Simulation summary

Crystal	Space group	System	Theory	Remark	Result
Hf migration along the hcp Ru (10-11)[1-210] symmetric tilt GB	-	-	r2SCAN	this method missed its lab check	migration barrier of the pair of substitutional Hf and a vacancy on Ru sites (along [1-210]) 2.09 eV; migration barrier of the pair of substitutional Hf and a vacancy on Ru sites (along [10-1-2]) 2.91 eV
diamond-cubic Ge	Fd-3m	Al on Ge's site next to interstitial O, at the measured lattice, charge -1, Cs symmetry, atom: the defect's O, with 1 Al and 1 Ge as neighbours	r2SCAN	-	on-site force constant (stiffest axis, with all other atoms held) 44.2 eV/Å²; on-site force constant (middle axis, with all other atoms held) 6.98 eV/Å²; on-site force constant (softest axis, with all other atoms held) 0.97 eV/Å²
Ge monovacancy in the vicinity of the Si0.5Ge0.5(001)/SiO2 interface with Si0.5Ge0.5 epitaxially strained to Si	-	6.2 Å into the Si0.5Ge0.5 from interface 2, at a site bonded to 2 Ge + 2 Si, Fermi level at the VBM of Si0.5Ge0.5, against Ge	HISS	one site in one model; a nearby site is lower; a lower state of another sort isn't counted; not checked against measurements	formation energy (charge -3) 6.59 eV
BaF2(111)	-	reaction BaH* + F* + H2(g) → BaH2* + HF(g) at a top Ba atom (originally bonded to 7 F), 1.48 nm² cell	HSE06-D3(BJ)//r2SCAN+rVV10	not checked against measurements	reaction energy of the ligand's uptake 2.30 eV
bare siloxane-reconstructed α-quartz SiO2(0001)	-	etch step (*O)2SiF2 + HF(g) + NH3(g) → (*O)SiF3 + *OH + NH3(g) (HF breaking the Si-O back bond, with NH3 as the proton's relay; once the site has reacted with 2 HF), 1.44 nm² cell	HSE06-D3(BJ)//r2SCAN+rVV10 with a ωB97M-V cluster correction	r2SCAN+rVV10 missed its lab check on barriers; a barrierless path may exist; a higher saddle may lie on the way; the saddle covers only a later part of the step; the saddle covers only part of the step	reverse barrier (from the adsorbed products) 0.08 eV
zinc(II) oxide (ZnO)	-	O-site S, charge +1, spin 1/2, about C1 symmetry, nucleus: Zn with 3 O at 1.95 to 1.96 Å and 1 S at 2.27 Å, 2.27 Å from the atom with the most spin	r2SCAN on HSE06 geometries	this charge is never the stable one; not fully relaxed; probably depends on the cell's size; sensitive to the k-mesh	quadrupole coupling eQVzz/h of ⁶⁷Zn 12.1 MHz; net spin on the atom (in its Voronoi cell) 0.005 electrons
gallium(III) nitride (GaN)	-	complex formed by Ga-site Al and Ga-site Ca, charge +1, spin 1, about C1 symmetry, nucleus: Ga with 4 N at 1.91 to 1.98 Å, 4.07 Å from the atom with the most spin	PBEsol on HSE06 geometries	the isotropic part lacks core polarization	isotropic ⁶⁹Ga hyperfine coupling a -28.2 MHz; axial ⁶⁹Ga hyperfine coupling b (A∥ = a + 2b) 0.76 MHz
Ge on Ti's site in amorphous Ti35Al15N50	-	mean over sites	r2SCAN	not checked against measurements; a learned potential made the glass	substitution energy (against bulk Ge and bulk Ti) 3.92 eV
(2×1)-reconstructed Si0.5Ge0.5(100) surface with each dimer atom terminated by one hydrogen atom	-	etch step (*GeH)(*Si)2Si(OH) + H2O(g) + H2O(g) → (*Si)2Si(OH)2 + *GeH2 + H2O(g) (H2O breaking the Si-Ge dimer bond, with a second H2O as the proton's relay), at the Si that starts bonded to O at 1.66, Si at 2.35, Si at 2.36 and Ge at 2.47 Å, whose 2.47 Å bond breaks, 1.22 nm² cell	r2SCAN+rVV10	one random arrangement of the alloy; the saddle may be that of another motion	zero-point correction to the activation barrier (from the adsorbed state) -0.05 eV; zero-point correction to the transition-state energy (relative to the separated reactants) 0.14 eV
the gas-phase protolysis W(CH3)6 + HI → W(CH3)5I + CH4	-	-	transition-state theory with Eckart tunneling on PW6B95-D3(BJ)//ωB97X-D3(BJ)	the same calculation in ωB97M-V missed its lab check on rates	log10 of the rate constant in cm³ molecule⁻¹ s⁻¹ (100 °C, high-pressure limit) -19.1; log10 of the rate constant in cm³ molecule⁻¹ s⁻¹ (200 °C, high-pressure limit) -18.1; log10 of the rate constant in cm³ molecule⁻¹ s⁻¹ (300 °C, high-pressure limit) -17.4; log10 of the rate constant in cm³ molecule⁻¹ s⁻¹ (400 °C, high-pressure limit) -16.9
boron nitride (BN)	P63mc, hexagonal	wurtzite structure, in shear on (0001) along [2-1-10], other stresses relaxed	PBEsol	not checked against measurements	engineering shear strain at the peak stress 29.8 %
ZB AlN containing 12.5% lithium and 25% silicon (cation basis)	-	stress-free, one quasi-random Al30Si12Li6N48 cell	r2SCAN+rVV10	not checked against measurements	lattice constant a 4.324 Å
4H-silicon carbide	P63mc, hexagonal	complex formed by C-site O and a vacancy on the C sublattice, on the hexagonal site of C and the quasi-cubic site of C, net spin 1 μB at charge +3 and 0 μB at charge +2	HSE06	one charge is never the lowest (negative U); the pair isn't bound at some charges; such values missed their lab check	relaxation energy (charge +3, from the geometry of charge +2) 0.54 eV; Huang Rhys factor (charge +3, from the geometry of charge +2) 11; effective phonon energy (charge +3, along the +3/+2 configuration coordinate) 43 meV; relaxation energy (charge +2, from the geometry of charge +3) 0.58 eV; Huang Rhys factor (charge +2, from the geometry of charge +3) 11; effective phonon energy (charge +2, along the +3/+2 configuration coordinate) 50 meV
wurtzite AlN	P63mc	Ir on Al's site, net spin 2 μB at charge -2 and 1 μB at charge -3, in a metastable form at charge -3	HISS	the carrier changes its orbital on the way; such barriers missed their lab check, and real ones can be far lower	Marcus capture barrier (electron capture at charge -2) 0.00 eV
Hf(MeCp)N adsorbed on Hf/N-terminated HfN(100)	-	-	rev-vdW-DF2	-	net Bader charge on the adsorbate -0.69 e; work function change on adsorption (one adsorbate per 1.03 nm²) 0.60 eV; highest harmonic wavenumber of the adsorbate 3148 cm-1
gas-phase conversion of BClI2 to BI3 via protonolysis by HI with release of HCl	-	-	transition-state theory with Eckart tunneling on ωB97M-V//ωB97X-D3(BJ)	this method missed its lab check on rates	log10 of the rate constant in cm³ molecule⁻¹ s⁻¹ (100 °C, high-pressure limit) -28.4; log10 of the rate constant in cm³ molecule⁻¹ s⁻¹ (200 °C, high-pressure limit) -25.3; log10 of the rate constant in cm³ molecule⁻¹ s⁻¹ (300 °C, high-pressure limit) -23.2; log10 of the rate constant in cm³ molecule⁻¹ s⁻¹ (400 °C, high-pressure limit) -21.7
CH2CHCH adsorbed on Ni-terminated δ-Ni2Si(100) (axes b < a < c) precovered with 8.6 SiCl per nm²	-	1.05 nm² cell	optB88-vdW//rev-vdW-DF2	the same calculation in rev-vdW-DF2 missed its lab check on clean surfaces; the surface itself rearranges; the layer rearranges into a higher form than its reference, and a lower one may exist; the layer has a lower arrangement that the search missed	formation energy (against CH4(g) and H2(g)) 6.20 eV; change in adsorption energy from the clean surface (positive if weaker) 3.33 eV
amorphous In-Zn oxide (In:Zn = 2:1)	-	In atom (with a share of the trapped electrons; neighbours O at 2.11, 2.16, 2.23 and 2.54 Å; nearest metal In at 2.87 Å; 1.7 Å from the defect) at an O vacancy (charge 0; the missing O was bonded to 3 In; nearest metals In at 1.7 Å, In at 2.1 Å, In at 3.4 Å, In at 3.6 Å and In at 3.8 Å)	r2SCAN	such values missed their lab check, which had only other elements; a learned potential made the glass; it may ionize in a larger cell	quadrupole coupling C_Q of ¹¹⁵In -231 MHz; field-gradient asymmetry η 0.39
bare W(110)	-	C atom (bonded to 2 H, C and I) of intact adsorbed EtI, coverage 0.88 per nm²	RPBE ΔSCF on r2SCAN+rVV10 geometries	its lab check passed, but had no case like this; at best metastable, as a reacted form is lower	core-level C 1s binding energy (from the Fermi level, calibrated to one measured line) 283.97 eV
Sc-doped InGaZnO4 (R3m, 11.1% of Zn sites substituted, 1.4×10²¹ cm⁻³)	-	crystal with Ga and Zn in separate layers, periodic array of neutral dopants, at the undoped r2SCAN lattice, no spin-orbit coupling	LAK on r2SCAN geometries	the same calculation in HSE06 missed its lab check	rise of the absorption edge (undoped host with as many electrons in rigid bands) 1.323 eV; optical effective mass (undoped host with as many electrons in rigid bands) 0.466 m_e; unscreened plasma energy (undoped host with as many electrons in rigid bands) 2.01 eV
indium gallium zinc oxide (ZnInGaO4)	R3m, rhombohedral	Zn-site Ce, ordered model, charge +2, no free-carrier scattering, 1e20 defects/cm³, averaged over directions	HSE06 (partly with r2SCAN force constants) + T-matrix and Boltzmann transport	the same calculation in r2SCAN missed its lab check on dopants that give free carriers; the defect's scattering is probably a little low; the real, disordered material conducts heat much less well	lattice thermal conductivity at 300 K (with only the defect's force-constant change) 17.2 W/(m K)
bare Ir(111)	-	C atom (in C2H5; bonded to 2 H and C, and to Ir of the surface; one of 2 alike) of reacted GaEt3 (split into C2H5Ga (on Ir) and 2 × C2H5 (on Ir)), coverage 0.98 per nm²	PBEsol ΔSCF on r2SCAN+rVV10 geometries	not checked against measurements; other products may be lower	core-level C 1s binding-energy shift (relative to C bonded to 2 H, C and Ga in gaseous GaEt3, after adding the adsorbate-free surface's work function) -0.85 eV
AlMo3	Pm-3n, cubic	Zr diffusion by exchange with a vacancy, on Mo's site, paired with a vacancy of Mo, rich limits set by the pure elements or spontaneous vacancies, ignoring other compounds	PBEsol on r2SCAN geometries	the same calculation in r2SCAN missed its lab check; an upper bound; diffusion in real samples may be far faster	activation energy of diffusion with equilibrium vacancies (Mo-rich) 6.65 eV; activation energy of diffusion with equilibrium vacancies (Al-rich) 6.33 eV
amorphous In-Ga-Zn oxide (In:Ga:Zn = 1:3:6)	-	O atom (neighbours Ga at 1.81 Å (which has 4 O), Zn at 1.90 Å (4 O), Zn at 1.97 Å (4 O); 2.46 Å from the defect) at an O vacancy (charge 0; the missing O was bonded to 2 Ga and 2 Zn; nearest metals Ga at 1.5 Å, Zn at 1.6 Å, Zn at 2.3 Å, Ga at 2.7 Å and Ga at 3.5 Å)	LAK ΔSCF on r2SCAN geometries	not checked against measurements; a learned potential made the glass	core-level O 1s binding-energy shift (relative to its element's mean in the defect-free film) 0.02 eV